First-principles data

r2SCAN meta-GGA predicts that the ScSbSe (110) surface in P4/nmm (5.4 Å film) has an average nearest-neighbour interatomic distance of 2.709 Å, a slab thickness between the outermost nuclei of 3.069 Å and a shortest interatomic distance of 2.637 Å.
DFT (PBEsol) predicts that the (11-20) surface of Fe5Si in P-3m1 (5.9 Å film) has an average nearest-neighbour interatomic distance of 2.382 Å, a slab thickness between the outermost nuclei of 3.988 Å and a shortest interatomic distance of 2.371 Å.
r2SCAN meta-GGA gives the CaYO4 (010) surface in Cm (7.5 Å film) an average nearest-neighbour interatomic distance of 1.895 Å, a slab thickness between the outermost nuclei of 7.244 Å and a shortest interatomic distance of 1.339 Å.
HSE06 hybrid DFT gives the (001) surface of tetragonal YNbO4 in I41/a (10.9 Å film) an average nearest-neighbour interatomic distance of 1.922 Å, a slab thickness between the outermost nuclei of 10.06 Å and a shortest interatomic distance of 1.817 Å.
DFT (PBEsol) predicts that the Co2Pt2Cu (110) surface in Imm2 (8.5 Å film) has an average nearest-neighbour interatomic distance of 2.471 Å, a slab thickness between the outermost nuclei of 6.518 Å and a shortest interatomic distance of 2.407 Å.
DFT (PBEsol) gives the VW (100) surface in Cmmm (4.6 Å film) an average nearest-neighbour interatomic distance of 2.513 Å, a slab thickness between the outermost nuclei of 2.717 Å and a shortest interatomic distance of 2.504 Å.
HSE06 hybrid DFT gives the pseudobrookite-type FeTi2O5 (001) surface (20.0 Å film) an average nearest-neighbour interatomic distance of 1.858 Å, a slab thickness between the outermost nuclei of 19.18 Å and a shortest interatomic distance of 1.677 Å.
DFT (PBEsol) predicts that a (001)-cut slab of Nb (about 14 Å thick, with Mo for the outermost Nb) has an average nearest-neighbour interatomic distance of 2.618 Å, a geometric thickness (center to center of the outermost atoms) of 11.25 Å and a nearest-neighbour distance from a substitution site to the rest of the slab of 2.527 Å.
DFT (PBEsol) gives the Mg2Pb2SnS5 (11-20) surface in R-3m (7.9 Å film) an average nearest-neighbour interatomic distance of 2.544 Å, a slab thickness between the outermost nuclei of 7.443 Å and a shortest interatomic distance of 2.420 Å.
r2SCAN meta-GGA predicts that the Au2Al (001) surface in Pnma (4.4 Å film) has an average nearest-neighbour interatomic distance of 2.733 Å, a slab thickness between the outermost nuclei of 2.752 Å and a shortest interatomic distance of 2.733 Å.
r2SCAN meta-GGA predicts that the beta-PtO2 (001) surface in Pnnm (6.3 Å film) has an average nearest-neighbour interatomic distance of 1.951 Å, a slab thickness between the outermost nuclei of 4.854 Å and a shortest interatomic distance of 1.939 Å.
r2SCAN meta-GGA predicts that the WPd4 (001) surface in I4/m (9.6 Å film) has an average nearest-neighbour interatomic distance of 2.640 Å, a slab thickness between the outermost nuclei of 7.787 Å and a shortest interatomic distance of 2.554 Å.
HSE06 hybrid DFT predicts that the Rb2TiBr4I2 (001) surface in C2/m (12.4 Å film) has an average nearest-neighbour interatomic distance of 2.807 Å, a slab thickness between the outermost nuclei of 10.08 Å and a shortest interatomic distance of 2.481 Å.
r2SCAN meta-GGA gives the Zr4GaSnC2 (11-20) surface in P-6m2 (8.3 Å film) an average nearest-neighbour interatomic distance of 2.355 Å, a slab thickness between the outermost nuclei of 6.823 Å and a shortest interatomic distance of 2.163 Å.
DFT (PBEsol) predicts that a (100) film of SrAg2GaSi (about 9 Å thick (on the ordered crystal's own axes), with Au for the outermost Ag) has an average nearest-neighbour interatomic distance of 2.615 Å, a geometric thickness (center to center of the outermost atoms) of 6.762 Å and a nearest-neighbour distance from a substitution site to the rest of the slab of 2.380 Å.
r2SCAN meta-GGA predicts that the SrPt2In3 (110) surface in Cmcm (20.2 Å film) has an average nearest-neighbour interatomic distance of 2.815 Å, a slab thickness between the outermost nuclei of 19.26 Å and a shortest interatomic distance of 2.693 Å.
HSE06+D3 predicts that an isolated sheet of BiInTe3 in P21/m (1 layer) has an average nearest-neighbour interatomic distance of 2.790 Å, a geometric thickness (center to center of the outermost atoms) of 5.060 Å, a cell length a of 4.381 Å and a cell length b of 11.65 Å.
DFT (PBEsol) predicts that the Gd2B3C2 (010) surface in Cmmm (6.8 Å film) has an average nearest-neighbour interatomic distance of 1.767 Å, a slab thickness between the outermost nuclei of 5.765 Å and a shortest interatomic distance of 1.436 Å.
r2SCAN meta-GGA gives the Mg4ScSe5 (110) surface in I4/mmm (10.8 Å film) an average nearest-neighbour interatomic distance of 2.667 Å, a slab thickness between the outermost nuclei of 8.477 Å and a shortest interatomic distance of 2.555 Å.
DFT (PBEsol) gives the (100) surface of CeOBiS2 in P4/nmm (4.0 Å film) an average nearest-neighbour interatomic distance of 2.407 Å, a slab thickness between the outermost nuclei of 4.541 Å and a shortest interatomic distance of 2.217 Å.
r2SCAN meta-GGA predicts that the Sc2SiSe (001) surface in Cmcm (7.4 Å film) has an average nearest-neighbour interatomic distance of 2.620 Å, a slab thickness between the outermost nuclei of 6.107 Å and a shortest interatomic distance of 2.426 Å.
r2SCAN meta-GGA predicts that the SrRu2Ge2 (100) surface in I4/mmm (8.6 Å film) has an average nearest-neighbour interatomic distance of 2.586 Å, a slab thickness between the outermost nuclei of 6.601 Å and a shortest interatomic distance of 2.389 Å.
r2SCAN meta-GGA predicts that the HfTi2V2N5 (110) surface in I4/mmm (6.3 Å film) has an average nearest-neighbour interatomic distance of 2.017 Å, a slab thickness between the outermost nuclei of 4.516 Å and a shortest interatomic distance of 1.894 Å.
r2SCAN meta-GGA predicts that the ordered InAs0.2Sb0.8 (100) surface in I-4 (15.2 Å film) has an average nearest-neighbour interatomic distance of 2.781 Å, a slab thickness between the outermost nuclei of 14.18 Å and a shortest interatomic distance of 2.657 Å.
r2SCAN meta-GGA predicts that the Au2Ag7Ga2 (010) surface in C2/m (8.0 Å film) has an average nearest-neighbour interatomic distance of 2.623 Å, a slab thickness between the outermost nuclei of 7.254 Å and a shortest interatomic distance of 2.528 Å.
DFT (PBEsol) predicts that the InAu2Sb (100) surface in Pmmn (8.7 Å film) has an average nearest-neighbour interatomic distance of 2.753 Å, a slab thickness between the outermost nuclei of 6.612 Å and a shortest interatomic distance of 2.698 Å.
r2SCAN meta-GGA gives the FeCoNi3 (001) surface in Cmcm (6.9 Å film) an average nearest-neighbour interatomic distance of 2.406 Å, a slab thickness between the outermost nuclei of 5.194 Å and a shortest interatomic distance of 2.398 Å.
r2SCAN meta-GGA gives the Sc5MoN6 (010) surface in C2/m (9.3 Å film) an average nearest-neighbour interatomic distance of 2.095 Å, a slab thickness between the outermost nuclei of 7.597 Å and a shortest interatomic distance of 1.986 Å.
r2SCAN meta-GGA predicts that the (100) surface of Mo3CoNi2Si3 in Imm2 (3.7 Å film) has an average nearest-neighbour interatomic distance of 2.227 Å, a slab thickness between the outermost nuclei of 3.067 Å and a shortest interatomic distance of 2.072 Å.
r2SCAN meta-GGA gives the Cr2MnZnF8 (100) surface in C2/m (10.2 Å film) (remark: not the ground state) an average nearest-neighbour interatomic distance of 1.980 Å, a slab thickness between the outermost nuclei of 9.142 Å and a shortest interatomic distance of 1.920 Å.
r2SCAN meta-GGA gives the Pd4Au (001) surface in Immm (20.8 Å film) an average nearest-neighbour interatomic distance of 2.736 Å, a slab thickness between the outermost nuclei of 19.47 Å and a shortest interatomic distance of 2.703 Å.
HSE06 hybrid DFT gives the SrAl2Te4 (100) surface in I422 (12.3 Å film) an average nearest-neighbour interatomic distance of 2.743 Å, a slab thickness between the outermost nuclei of 11.40 Å and a shortest interatomic distance of 2.616 Å.